{"formula": "Ag2CO3", "sg": "P2_1/m", "case": "at 10 GPa", "xc": "GGA-PBEsol", "remark": "without LO-TO splitting", "highest zone-center phonon frequency [cm-1]": 1550}